Computed values

methylated amorphous SiO2 (a model of SiOCH), with 2.8 Si-CH3 and 1.4 OH per nm², reaction O-H* + Ru(tmm)(CO)3 → O-Ru(CO)3(tmm·H)* (Ru(tmm)(CO)3 = tricarbonyl(trimethylenemethane)ruthenium) at a full inhibitor layer of butyltrihydroxysilane (bound by Si(nBu)(OH)3 → SiC4H11O3* + H*; 2.8 per nm²), less one molecule per cell,, 1.45 nm² cell, gas at 10 Pa | transition-state theory on optB88-vdW//r²SCAN+rVV10 (remark: not checked against measurements; a higher saddle may lie on the way; a surface atom is drawn up, over an unknown barrier; an unconfirmed saddle; one patch of a glass that a learned potential made; the product can fall back, so it assumes a further step that takes 1 s; the slab may have a lower form; with estimated vibrations) | base-10 logarithm of the per-site net rate in s⁻¹ at 150 °C, assuming no competing reactions: -10.2 | base-10 logarithm of the per-site net rate in s⁻¹ at 250 °C, assuming no competing reactions: -10.6 | base-10 logarithm of the per-site net rate in s⁻¹ at 350 °C, assuming no competing reactions: -11.1
amorphous Al2O3 with 7.2 OH/nm², reaction [C2H5O]* + MoO2Cl2 → Cl* + [C2H5O]MoO2Cl at a full inhibitor layer of ethanol (bound by EtOH + OH* → C2H5O* + H2O; 5.4 per nm²), less one molecule per cell,, 1.11 nm² cell, gas at 10 Pa | transition-state theory on rev-vdW-DF2//r²SCAN+rVV10 (remark: not checked against measurements; one patch of a glass that a learned potential made; the slab has a lower form; with estimated vibrations) | base-10 logarithm of the per-site net rate in s⁻¹ at 250 °C, assuming no competing reactions: 2.0 | base-10 logarithm of the per-site net rate in s⁻¹ at 400 °C, assuming no competing reactions: 1.3 | base-10 logarithm of the per-site net rate in s⁻¹ at 550 °C, assuming no competing reactions: 0.9
β-Si3N4(0001) with 6.0 OH and 6.0 NH per nm², carrying the product of O-H* + MoO2(acac)2 → O-MoO2(acac)* + Hacac, reaction MoO2(acac)* + H2 → MoHO(OH)(acac)*, 1.50 nm² cell, gas at 10 Pa | transition-state theory on optB88-vdW//r²SCAN+rVV10 (remark: not checked against measurements; the product can fall back, so it assumes a further step that takes 1 s; the slab has a lower form; with estimated vibrations) | base-10 logarithm of the per-site net rate in s⁻¹ at 150 °C, assuming no competing reactions: -17.5 | base-10 logarithm of the per-site net rate in s⁻¹ at 250 °C, assuming no competing reactions: -16.4 | base-10 logarithm of the per-site net rate in s⁻¹ at 350 °C, assuming no competing reactions: -15.6 | base-10 logarithm of the per-site net rate in s⁻¹ at 450 °C, assuming no competing reactions: -15.1
bare W(110), reaction [C6H13S]* + HfCl4 → Cl* + [C6H13S]HfCl3 at a full inhibitor layer of hexanethiol (bound by HexSH → C6H13S* + ½ H2; 6.1 per nm²), 1.48 nm² cell, gas at 10 Pa | transition-state theory on rev-vdW-DF2//r²SCAN+rVV10 (remark: not checked against measurements; a higher saddle may lie on the way; an unconfirmed saddle; with estimated vibrations) | base-10 logarithm of the per-site net rate in s⁻¹ at 150 °C, assuming no competing reactions: -29.2 | base-10 logarithm of the per-site net rate in s⁻¹ at 250 °C, assuming no competing reactions: -23.8 | base-10 logarithm of the per-site net rate in s⁻¹ at 350 °C, assuming no competing reactions: -20.1